| Crystal | Symmetry | System | Functional | Remark | Result | measured |
|---|---|---|---|---|---|---|
| BeCdSe2 | P-4m2 | neutral vacancy on the beryllium sublattice, 32-atom supercell, referenced to the pure elements | PBEsol | - | formation energy 3.05 eV | - |
| Ir2AlGaO8 | Imm2 | - | PBEsol | - | atomic volume 10.0 A^3/atom | - |
| (010) TiTaAl4 surface | Cmcm | 6.1 Å thick film | PBEsol | - | work function φ 4.27 eV | - |
| MgB4 | Pnma | tantalum replacing magnesium, 1 of 8 replaced | SCAN | doubtful: it includes the strain energy of another functional's geometry | substitution energy 2.92 eV | - |
| Sc2PBi | R-3m | (11-20) surface, 9.5 Å film | PBEsol | - | N(E) within ~0.2 eV of EF 0.736 states/eV per atom | - |
| FrLiWO4 | I-4 | - | BEEF-vdW | - | calculated widest gap in the density of states around EF 4.151 eV; calculated energy of the lowest unoccupied state relative to the highest occupied state 4.151 eV | - |
| MnCo2Sn | Fm-3m | silver replacing manganese, Ag doping level: 25% | r²SCAN | - | N(E) within ~0.4 eV of EF 0.519 states/eV per atom; spin polarization near EF -23.72 %; total magnetic moment per cell 19.63 μB; highest spin moment of any atom 3.603 μB | - |
| (311) Pd surface | - | 3.5 Å thick film | r²SCAN | - | work function φ 4.72 eV | Pd (Fm-3m): work function = 5.12 eV (given as minus the chemical potential of the bulk metal) |
| (101) Co5GaAl4 surface | P4/mmm | 11.1 Å thick film | PBEsol | - | N(E) within ~0.2 eV of EF 0.602 states/eV per atom; spin polarization near EF -19.06 %; highest spin moment of any atom 1.359 μB | - |
| (10-10) Ca2Cu3Ga surface | P63/mmc | 9.2 Å thick film | r²SCAN | - | E_surf 0.78 J m-2 | - |
| orthorhombic CsMnO4 | Pnma | (001) surface, 11.9 Å film | HSE06 | - | VBM depth below vacuum 8.29 eV | - |
| ScBi2SbTe6 | Pm | - | HISS | - | calculated E_gap 1.12 eV | - |
| Ru2Rh3CoAl6 | I4/mmm | - | r²SCAN-L | doubtful | N(E) within ~0.4 eV of EF 0.282 states/eV per atom | - |
| Nb3V2W3 | Cmmm | - | r²SCAN | - | shear sound speed (polycrystalline) 1.919 km s⁻¹; Debye temperature from elastic constants 256.9 K | - |
| Cd4ZnSe3STe | C2 | - | HSE06 | - | calculated E_gap 1.36 eV | - |
| GdTe3 | Cmcm | - | r²SCAN+D3(BJ) | - | N(E) within ~0.2 eV of EF 0.217 states/eV per atom; spin polarization near EF 2.68 %; highest spin moment of any atom 6.790 μB | - |